Calculated properties

Calculations on MgAl2TiO6 (R3, no. 146) (-2.4% strain applied along the [0001] axis) with r²SCAN (remark: without LO-TO splitting) yield a highest zone-center phonon frequency of 741 cm-1.
Calculations on Ba4MgZn3Ge4 (I-42m, no. 121) with PET-OMat-S (machine-learned potential) (remark: without LO-TO splitting) yield a highest zone-center phonon frequency of 248 cm-1.
Calculations on Ac2O3 (P-3m1, no. 164) (external pressure of 4 GPa) with PET-OMat-S+D3(BJ) (machine-learned potential) (remark: without LO-TO splitting) yield a highest zone-center phonon frequency of 443 cm-1.
With LDA, we obtain for Ag5Zn (Pmmm, no. 47) (remark: without LO-TO splitting) a highest zone-center phonon frequency of 204 cm-1.
With GGA-PBEsol, we obtain for Sn2Si2Ge (R3m, no. 160) (-0.8% strain applied along the [0001] axis) (remark: without LO-TO splitting) a highest zone-center phonon frequency of 397 cm-1.
With PET-MAD-S 1.6 (machine-learned potential), we obtain for GaAlB2P4 (Amm2, no. 38) ((001) in-plane biaxial strain of -3%) (remark: without LO-TO splitting) a highest zone-center phonon frequency of 717 cm-1.
With HISS, we obtain for Sr2CuO4 (I4/mmm) (remark: without LO-TO splitting) a highest zone-center phonon frequency of 554 cm-1.
Calculations on HfSi2GeO8 (Cmm2, no. 35) with GGA-PBEsol (remark: without LO-TO splitting) yield a highest zone-center phonon frequency of 882 cm-1.
Calculations on In4GaP5 (I-4, no. 82) (ε = -4.5% along [100], all other strain components zero) with HSE (remark: without LO-TO splitting) yield a highest zone-center phonon frequency of 382 cm-1.
With BEEF-vdW, we obtain for ScTiW4 (F-43m, no. 216) (remark: without LO-TO splitting) a highest zone-center phonon frequency of 265 cm-1.
Calculations on Ca2N2F (C2/c, no. 15) (+2% biaxial strain in (001), no Poisson relaxation) with PET-OMat-S (machine-learned potential) (remark: without LO-TO splitting) yield a highest zone-center phonon frequency of 1192 cm-1.
Calculations on YZrBi (P4/nmm, no. 129) with SevenNet-0 (machine-learned potential) (remark: without LO-TO splitting) yield a highest zone-center phonon frequency of 150 cm-1.